Calculated properties

We ran LC-ωPBE-D3(BJ)/SMD//B3LYP-D4 on Ge–O rupture in Ge(GeH3)2(OH)–OGeH3 by HCl in aqueous medium (cluster model, native GeOx) (1 M pre-complexed etchant, +3 explicit H2O, associative route) (remark: this method missed its lab check) and found that its relative Gibbs energy of the pre-reactive complex (25 °C, separated reactants as zero) is 6.1 kJ/mol, its G(TS1) − G(separated reactants) for Ge–Cl bond formation with H transfer at 25 °C is 20.5 kJ/mol, its Gibbs free energy of the intermediate (adduct) relative to the separated reactants at 25 °C is 10.9 kJ/mol and its Gibbs free energy of the product complex relative to the separated reactants at 25 °C is -6.7 kJ/mol.

We ran ωB97M-V//r2SCAN+rVV10 on the reaction Al(CH3COO)* + F* + CH3COOH(g) → Al(CH3COO)2* + HF(g) at the added Al atom (originally bonded to 5 F) on α-AlF3(01-12) with one added AlF3 unit (1.92 nm² cell) (remark: not checked against measurements; a state may be metastable) and found that its ΔE of ligand uptake is -0.95 eV.